We ran r²SCAN on Ag1 Au2 Pd3 (Cmmm, no. 65) and found that its resistivity–mean free path product along the worst axis is 13.7 ×10⁻¹⁶ Ω m².
We ran r2SCAN+rVV10 on KCd4Sb3 (R-3m) and found that its Cd 4d contribution to N(EF) in states per eV per Cd atom is 0.002, its Sb 5s contribution to N(EF) in states per eV per Sb atom is 0.001 and its Sb 5p contribution to N(EF) in states per eV per Sb atom is 0.065.
We ran r²SCAN on Ba3 Sn4 Sr4 (Immm, no. 71) and found that its energy above hull (E_hull) is 47 meV per atom, its cohesion energy is 3.14 eV/atom, its theoretical density is 4.57 g/cm^3 and its formation energy with SOC is -0.746 eV/atom.
When P1 Sb6 Ti10 (P-31m, no. 162) is calculated with r²SCAN, the modulus of rigidity (G) is 68.7 GPa, the tensile modulus is 174 GPa, the Poisson's ratio is 0.27, the theoretical density is 6.70 g/cm^3, the bulk modulus −V(∂P/∂V) is 126 GPa and the elastic anisotropy (universal index) is 0.32.